| compound | symmetry | case | theory | remark | result |
|---|---|---|---|---|---|
| CuCd6InO8 | P-42m | Na substituting for Cd (site 3 of 3), 1 in 12 | DFT-r2SCAN | - | substitutional energy -0.6 eV |
| SrMg₂Sb₂O₈ | P3̄, no. 147 | - | MS2 | - | volume 17 Å³ per atom |
| Föppl-structure LiO | - | Ca_Li defect (site 1 of 2), substitution level 1/36 | DFT-r2SCAN | - | substitutional energy 0.5 eV |
| Ag₂CuTiS₄ | I4̄2m, no. 121 | - | DFT-r2SCAN | - | unit-cell parameter a 5.455 Å; unit-cell edge length c 11.38 Å |
| Mg₃Ag₂Al₇ | R3̄m, no. 166 | Ge_Al defect (7-fold site), substitution level 1/28 | TASK | doubtful | DOS within ~0.4 eV of E_F 0.275 states/eV per atom |
| YPdGe₂ | P2₁/m, no. 11 | - | r2SCAN+D3(BJ)-ATM | - | DOS within ~0.2 eV of E_F 0.303 states/eV per atom |
| URuB₄ | Cmmm, no. 65 | neutral V_B defect (site 3 of 3), 24-atom supercell, elemental reference states | DFT-HSE06 | doubtful: it includes the strain energy of another functional's geometry | energy of formation 1.8 eV |
| Mg₈Ag₆Sn | - | (101̄1)-oriented slab, about 13 Å thick, orientation given in the ordered crystal's axes, with zinc in place of the outermost silver | DFT-HSE06 | - | WF 3.9 eV |
| Zr₅Pb₃ | P6₃/mcm, no. 193 | - | vdW-DF-C09 | - | DOS within ~0.4 eV of E_F 0.722 states/eV per atom |
| Pd₂In (100) surface | Pnma, no. 62 | slab thickness = 8.4 Å | DFT-r2SCAN | - | WF 4.3 eV |
| Hf2ZrIn3 | - | (010) film, about 13 Å thick ({110} on the underlying tetragonal axes), with Cd for the outermost In | DFT-PBEsol | - | DOS within ~0.2 eV of E_F 0.905 states/eV per atom |
| Mg2LaAg | F-43m | K substituting for La, 1 in 8 | DFT-HSE06 | - | substitutional energy 2.2 eV |
| Si₂CN₄ | Aea2, no. 41 | Ni_Si defect, 25% Ni doping | DFT-HSE06 | doubtful: the run may have ended in a false, metastable or unconverged electronic or spin state | total magnetic moment per cell 2 μB |
| Sc₂Ni₁₂P₇ | P6̄, no. 174 | Ta_Sc defect (15-fold site), substitution level 1/4 | r2SCAN+SOC | - | DOS within ~0.4 eV of E_F 0.487 states/eV per atom |
| ZnIn4Ga5 | P1 | Li substituting for Ga (site 1 of 5), 1 in 15 | DFT-PBEsol | - | DOS within ~0.4 eV of E_F 0.398 states/eV per atom |
| ZrTiZn₄Al₁₀ | P1̄, no. 2 | - | PET-OMAD-S (machine-learned potential) | doubtful | transverse acoustic velocity v_T in polycrystalline form 2.823 km/s; elastic Debye temperature θ_D 372.7 K |
| ScCu₂Si₂ | P4/nmm, no. 129 | - | DFT-PBEsol | - | volume 14 Å³ per atom |
| TiVC (100) surface | I4̄m2, no. 119 | slab thickness = 8.2 Å | r2SCAN+rVV10 | - | WF 3.8 eV |
| Zr₂TiRh₃ | Immm, no. 71 | neutral Zrᵢ defect, 36-atom supercell, elemental reference states | SevenNet-l3i5 (machine-learned potential) | - | energy of formation 3.0 eV |
| Mg2NF | I41/amd | (110) surface, 4.4 Å film | HSEsol | - | calculated band gap 1.1 eV |
| Cr₇Se₈ | C2/m, no. 12 | neutral Oᵢ defect, 30-atom supercell | DFT (LDA) | - | DOS within ~0.4 eV of E_F 0.630 states/eV per atom; spin polarisation in the vicinity of the Fermi level 0.82 %; total magnetic moment per cell 6.624 μB; highest spin moment of any atom 3.251 μB |
| CoGe₂ | - | (100)-oriented slab, ~7 Å thick, outermost Co replaced by Ir | DFT-PBEsol | - | WF 4.8 eV |
| Sn₃Ge₂S₅Se₅ | Cm, no. 8 | ultrathin sheet, number of layers: 1 | rVV10 | doubtful | ionization energy 6.0 eV |
| Hg₅SeTe₄ | I4̄, no. 82 | - | DFT-r2SCAN | - | volume 34 Å³ per atom |